crystal; symmetry; system; method; remark; result
bcc Mo Σ7(321)[1̄11] symmetric tilt GB with Al solute; -; substituting for Mo, 1.08 solute atoms per nm²; PBEsol + Landauer transport; "the same calculation in r2SCAN missed its lab check on pure metals' clean boundaries; may not be converged"; "solute-induced increase in specific grain boundary resistance 0.099 fΩ m²; area-specific resistance 0.838 fΩ m²; 1 − T̄ (T̄ = mean electron transmission probability) 50.8 %; specific Landauer conductance (per unit area) 0.6063 ×10¹⁵ S/m²"
molecular O₂ trapped interstitially in an amorphous In/Ga/Zn oxide, In:Ga:Zn = 2:1:2; -; at a site beside a void where it rests at charge 0 as a triplet O2 molecule, with O bonded to no metal, and O bonded to Zn at 2.32 Å; r²SCAN; "a learned potential made the glass; not checked against measurements, and a related check on crystals missed; one site in one model; includes a lasting rearrangement of the glass"; effective correlation energy U 0.22 eV
the aqueous cleavage of the Ga-Sb bond of GaCl2(H2O)-SbH2 (a cluster model of GaSb) by HCl; -; 3 further explicit waters, etchant at 1 mol/L, its parts already together, a path on which the metal first binds the new group; ωB97M-V/C-PCM//B3LYP-D4; "this method missed its lab check; includes the metal's uptake of water; the metal may hold too few waters"; "Gibbs free energy of association of the separated reactants into the reactant complex at 25 °C 10.9 kJ mol⁻¹; TS1 Gibbs energy minus the sum of the isolated reactant Gibbs energies (Ga-Cl formation, Ga-O scission, T = 25 °C) 31.4 kJ mol⁻¹; Gibbs free energy of the first intermediate (bond intact, new non-water ligand on the metal) relative to the separated reactants at 25 °C -16.0 kJ mol⁻¹; Gibbs energy ΔG of transition state 2 (transfer of hydrogen) relative to the infinitely separated reactants at 25 °C 66.3 kJ mol⁻¹; Gibbs energy of the 2nd intermediate with respect to the infinitely separated reactants at 25 °C (bond retained, new group other than water coordinated to the metal) 46.7 kJ mol⁻¹; Gibbs energy ΔG of the Ga–Sb bond-breaking transition state TS3 at 25 °C referenced to infinitely separated reactants 45.5 kJ mol⁻¹"
free-standing (100) film of 6 cation layers cut from body-centred tetragonal (P42/mnm) GaN; -; indexed on a 5.5 × 5.5 × 3.2 Å cell, 2×1 cell, with 2 HF taken up on each face per 35 Å² cell; one-shot HSE06 on r²SCAN+rVV10 orbitals and geometries; "not checked against measurements; sensitive to the arrangement of H; the k-mesh can miss a band edge"; "mean IE of the two faces 8.71 eV; χ (mean of both faces) 5.26 eV; calculated Eg (counting any surface states) 3.45 eV"
(0001) face of beta-Si₃N₄ bearing 6.0 NH₂ and 6.0 NH species per square nanometre; -; "O atom (in C13H17HfO; bonded to C and Hf; accepting an H bond from N) of the adsorbed product of the step N-H* + Hf(MeCp)2Me(OMe) → N-Hf(MeCp)2(OMe)* + CH4, coverage 0.67 per nm²"; r²SCAN on r²SCAN+rVV10 geometries; the product may have lower forms; "ground-state QTAIM charge of O -1.22 e; q_Bader(O) with the core hole (hole charge included) -0.72 e; adsorbate Bader electron gain in the core-hole state (overstates charge transfer) 0.13"
reaction Ru(s) + RuO4(g) → 2 RuO2(s); -; -; r²SCAN+rVV10//rev-vdW-DF2; this method missed its lab check, putting depositions too far uphill; "ZPE-uncorrected reaction energy (electronic energies only) -4.71 eV; reaction free energy at 200 °C with each gas at 1 bar -3.58 eV; reaction free energy at 300 °C with each gas at 1 bar -3.36 eV; reaction free energy at 400 °C with each gas at 1 bar -3.14 eV"
rutile TiO2 with 1 S for O in 8 formula units; -; stress-free, space group Cm, the ideal rutile cell's axes a ≤ b; PBEsol on r²SCAN+rVV10 geometries; this method missed its lab check; "ε∞ along a 7.42; bb component of the electronic dielectric tensor 7.39; high-frequency relative permittivity parallel to the c axis 9.32"
GaInZnO₄; R3m; interstitial Fe atom (Feᵢ); HSE06; "the guest may have taken a host atom's site; this charge state isn't settled"; nearest-neighbour Fe–O distance, charge state +3 1.84 Å
zircon (ZrSiO₄); -; zirconium–oxygen divacancy (V_Zr–V_O), in its lowest form at each charge; r²SCAN; not checked against measurements; "(0/2-) level relative to the valence band maximum 0.78 eV; shift per unit pressure of the (0/-2) defect level measured from the valence band edge, ET − EV 12 meV/GPa; pressure derivative of the (0/-2) level depth below the conduction-band minimum 16 meV/GPa"
initially bare Al(111), after adsorbing 3.6 F per nm²; -; 0.83 nm² cell; r²SCAN+rVV10; a rebuilt layer, which a real surface needn't reach; no. of broken back bonds (whole cell) 7
clean Ru(0001); -; "reaction Ti(NMe2)4 → Ti(NMe2)3* + NMe2* (Ti(NMe2)4 = tetrakis(dimethylamido)titanium) at a full inhibitor layer of (dimethylamino)trimethylsilane (bound by SiMe3(NMe2) → SiC5H14N* + ½ H2; 1.9 per nm²), 1.57 nm² cell"; r²SCAN+rVV10; the inhibitors move aside, over an unknown barrier; "reacting Ti···N separation at the transition state 2.44 Å; reacting Ti···Ru separation at the transition state 2.55 Å; reacting N···Ru separation at the transition state 2.20 Å"
aluminum–titanium neutral-atom pair in isolation; -; lowest electronic state found, relative to the separate atoms; scalar-relativistic ωB97M-V; not checked against measurements; "pair interaction energy at an interatomic distance of 0.45 Å 868.6 eV; pair interaction energy at an interatomic distance of 0.5 Å 640.4 eV; pair interaction energy at an interatomic distance of 0.6 Å 376.6 eV; pair interaction energy at an interatomic distance of 0.7 Å 242.4 eV; pair interaction energy at an interatomic distance of 0.8 Å 164.9 eV; pair interaction energy at an interatomic distance of 0.9 Å 109.5 eV"
gas-phase dissociative electron attachment e⁻ + Mg(allyl)2 → Mg(allyl)⁻ + allyl; -; -; B2GP-PLYP-D3(BJ)//ωB97X-D3(BJ); not checked against measurements; 0 K thermochemical threshold energy 1.20 eV
ferroelectric o-phase (Pca21) Hf₀.₅Zr₀.₅O₂ (001) layer between two grounded Ti-terminated TiN (111) contacts; -; 8 cation planes thick, ordered alloy, rock-salt TiN strained to fit the film, abrupt single-domain model, polarization counted from cubic fluorite, polarized from bottom to top, with one O vacancy between cation planes 4 and 5 from the bottom, on a site that is fourfold in the bulk, one per 79 Å², neutral cell; LDA on r²SCAN+rVV10 geometries; "not checked against measurements; the film became distorted at an interface"; energy of vacancy formation (uncorrected, O₂ reservoir at 0 K) 6.53 eV
Ruddlesden-Popper-type Ba₃Zr₂O₇; -; (001) film at 0% biaxial strain, space group Cmcm, the ideal Ruddlesden-Popper cell's axes a ≤ b; PBEsol; "the same calculation in PBEsol on the r2SCAN+rVV10 structure missed its lab check; functionals give different space groups"; "ε∞ along a 4.67; bb component of the electronic dielectric tensor 4.67; high-frequency relative permittivity parallel to the c axis 4.73"
the gas-phase dissociative ionization e⁻ + MoClBr → MoCl⁺ + Br + 2 e⁻; -; -; CCSD(T)//ωB97X-D3(BJ); not checked against measurements; 0 K thermochemical threshold energy 11.46 eV
hydroxylated α-Al₂O₃(0001) surface with 15.3 bridging OH groups per nm²; -; "I atom (bonded to Zr; accepting 2 H bonds from O; one of 4 alike) of intact adsorbed ZrI4, coverage 0.73 per nm²"; HSE06 ΔSCF on r²SCAN+rVV10 geometries; its lab check passed, but had no case like this; I 3d5/2 BE (vs. E_vac of the adsorbate-free surface, one-point calibration to experiment) 622.87 eV
α-cristobalite SiO₂(101) surface with 4.9 F atoms per nm²; -; Cl atom (bonded to Al) of intact adsorbed AlMe2Cl, coverage 0.61 per nm²; HSE06 ΔSCF on r²SCAN+rVV10 geometries; its lab check passed, but had no case like this; Cl 2p3/2 BE (vs. E_vac of the adsorbate-free surface, one-point calibration to experiment) 204.57 eV
cubic rocksalt (B1) GaN with lithium and niobium substituting 8.33% and 8.33% of the cations, respectively; -; stress-free, one quasi-random Ga40Li4Nb4N48 cell; PBEsol; the same calculation in r2SCAN+rVV10 missed its lab check; ΔE vs. wurtzite (B4) 513.0 meV per formula unit
Co(tmeda)(CH3)Cl adsorbed on Co(0001); -; tmeda: tetramethylethylenediamine; optB88-vdW//rev-vdW-DF2; "the same calculation in rev-vdW-DF2 missed its lab check; some starts fell apart, so it may be short-lived"; formation energy relative to Co(s), CH₄(g), NH₃(g), HCl(g) and H₂(g) 4.94 eV
clean TiN(100); -; reaction acetone → C3H5O* + H* (by C-H scission, on the surface's metal atoms), 1.16 nm² cell, gas at 10 Pa; transition-state theory on optB88-vdW//r²SCAN+rVV10; "r2SCAN+rVV10 missed its lab check on sticking probabilities; assumes that the H is carried off"; "log10 of the site-normalized net reaction rate in s⁻¹ at 150 °C, with competing channels neglected 2.3; log10 of the site-normalized net reaction rate in s⁻¹ at 250 °C, with competing channels neglected 1.7; log10 of the site-normalized net reaction rate in s⁻¹ at 350 °C, with competing channels neglected 1.4; log10 of the site-normalized net reaction rate in s⁻¹ at 450 °C, with competing channels neglected 1.2"
gaseous MoCl(CO)4; -; name: tetracarbonylchloromolybdenum; binary-encounter-Bethe (BEB) theory on Hartree-Fock orbitals with an ωB97M-V threshold; "not checked against measurements; Hartree-Fock's electronic state may differ from DFT's"; "Maxwellian electron-impact ionization rate coefficient at Te = 2 eV 4.5e-16 m³/s; Maxwellian electron-impact ionization rate coefficient at Te = 3 eV 3.3e-15 m³/s; Maxwellian electron-impact ionization rate coefficient at Te = 5 eV 2e-14 m³/s; Maxwellian electron-impact ionization rate coefficient at Te = 10 eV 1.1e-13 m³/s"
InP; -; phosphorus–indium divacancy (V_P–V_In), charge -1, spin 1/2, about C3v symmetry, nucleus: In with 4 P at 2.56 to 2.58 Å, 4.01 Å from the atom with the most spin, mean of 6 alike; DD-PBE0 on HSE06 geometries; this charge is never the stable one; spin density integrated over the atom's Voronoi cell 0.006 electrons
Cu; Fm3̄m; brittle cleavage along a (111) sheet of Te solutes occupying Cu lattice sites, 4.52 Te per nm² or 1 per 4 primitive cells of the plane, neutral cell, cut between atomic planes 2.06 Å apart, with Te on the relaxed surface after cleaving; r²SCAN; -; work function Φ (of the face with Te) 4.60 eV
F₂/a-HfO₂ with 6.7 surface OH groups per nm²; -; coverage 0.84 per nm², reacted: split into 2 × F (on Hf), 1 F-F bond opened; RPBE-D3//r²SCAN+rVV10; "not checked against measurements; one small patch, and a learned potential made the glass"; reactive adsorption energy from the gas (negative if exothermic) -3.59 eV
bare Si(100) in the p(2×2) buckled-dimer reconstruction; -; C atom (bonded to 2 O and C, and to Si of the surface) of intact adsorbed CF3COOH, coverage 0.85 per nm²; HSE06 ΔSCF on r²SCAN+rVV10 geometries; at best metastable, as a reacted form is lower; C 1s BE (vs. E_vac of the adsorbate-free surface, one-point calibration to experiment) 292.36 eV
the gas-phase ion-pair formation e⁻ + PtBr2(CO) → PtBr(CO)⁺ + Br⁻ + e⁻; -; -; PBE0-D3(BJ)//ωB97X-D3(BJ); not checked against measurements; 0 K thermochemical threshold energy 8.57 eV
gaseous Sb(vinyl)2⁻; -; singlet, anion of: divinylantimony; ωB97X-D3(BJ); -; "centre-to-ligand Sb–C distance 2.126 Å; C-Sb-C bond angle 92 deg"
gas-phase reaction SF₅Cl⁻ → SF₅⁻ + Cl; -; -; ωB97M-V//ωB97X-D3(BJ); not checked against measurements; reaction energy for dissociation at 0 K 1.04 eV
Sr:ZrO₂ in the antipolar Pbca phase, 3.12 cation% Sr, with compensating V_O on 1.56% of O sites; -; stress-free, one quasi-random Zr31SrO63 cell; r²SCAN+rVV10; -; "mean Bader charge on Sr atoms 1.60 e; mean Bader charge on Zr atoms 2.69 e; mean Bader charge on O atoms -1.35 e"
gaseous iBu; -; name: isobutyl radical; ωB97M-V//ωB97X-D3(BJ); -; "C 2p character of the excess-electron orbital in the relaxed anion 81 %; C 2s character of the excess-electron orbital in the relaxed anion 8 %; H 1s character of the excess-electron orbital in the relaxed anion 7 %; excess-electron MO fraction outside the free atoms' occupied AO shells (optimized anion) 4 %; √⟨r²⟩ of the excess-electron orbital at the anion's equilibrium structure 1.7 Å"
zinc-blende Ge₀.₅Si₀.₅; -; interstitial Cu atom (Cuᵢ), ordered model, charge +1; r²SCAN; -; "d(Cu–Si) for the 4 closest Si atoms 2.46 Å; d(Cu–Ge) for the 6 closest Ge atoms 2.81 Å"